Computed values

[DFT-r2SCAN] 8H-carborundum (P6₃mc): a-axis lattice constant = 3.079 Å, cell parameter along the c axis = 20.14 Å; vs observed: a = 3.078, c = 20.108 Å (8H)
[DFT-PBEsol] Ra2MgF6 (I4/mmm), (100) surface, 6.1 Å film: surface formation energy = 0.58 J/m²
[DFT-HSE06] PtNiAgAl₃ (P3m1), (112̄0)-oriented surface, t_film = 8.6 Å (remark: doubtful: it includes the strain energy of another functional's geometry): surface formation energy = 1.35 J/m²
[DFT-r2SCAN] Sc₂HfNiCu₂Al₃ (Amm2), (010)-oriented surface, t_film = 6.0 Å: work function φ = 3.50 eV
[DFT-r2SCAN] Ca₅Mg (P6̄m2): average volume per atom = 40.1 Å3/atom
[WC] RhAg₃Zn₄ (P4/mmm), neutral antisite Zn on the Ag sublattice (Zn_Ag) (14-fold site), 32-site supercell: density of states N(E) averaged over approximately EF ± 0.4 eV = 0.263 states/eV per atom
[DFT-r2SCAN] LaNiO₆I (P312), (112̄0)-oriented surface, t_film = 10.4 Å: CBM depth below vacuum = 5.56 eV
[SOGGA] Y₄RuNi₃ (P4/mmm), (110)-oriented surface, t_film = 4.7 Å: work function φ = 3.03 eV
[SevenNet-0+D3(BJ) (machine-learned potential)] Sb2OSTe (C2/m): E_f = -0.58 eV per atom
[DFT-r2SCAN] Chevrel-phase YMo₆Se₈, neutral vacant Mo site (Va_Mo), 30-site supercell (remark: doubtful: the average over energy may be far from the value at the Fermi level itself, and can even change the other way): density of states N(E) averaged over approximately EF ± 0.4 eV = 0.292 states/eV per atom
[DFT-HSE06] Ta3NbP4 (Pmm2), neutral P vacancy (site 3 of 4), 32-atom cell: density of states N(E) averaged over approximately EF ± 0.4 eV = 0.217 states/eV per atom
[DFT-HSE06] SrCuO₂, (100)-oriented slab, approximately 9 Å thick: density of states N(E) averaged over approximately EF ± 0.2 eV = 0.214 states/eV per atom
[DFT-HSE06] CdZn₂STe₂ (Imm2), (100)-oriented surface, t_film = 12.6 Å: surface formation energy = 0.22 J/m²
[HISS] Hf₂TiSnS₈ (C2/m): calculated direct band gap = 1.785 eV, reciprocal of the direction-averaged inverse hole effective mass = 0.830 m_e
[DFT-r2SCAN] Y2CoNiB2N2 (P-4m2), Cd substituting for Co, 1 in 4: density of states N(E) averaged over approximately EF ± 0.4 eV = 0.348 states/eV per atom
[DFT-PBEsol] Ti₆CuZn (P4/mmm), neutral antisite Cu on the Zn sublattice (Cu_Zn), 32 atoms per supercell, pure elements as reference: formation enthalpy = 0.56 eV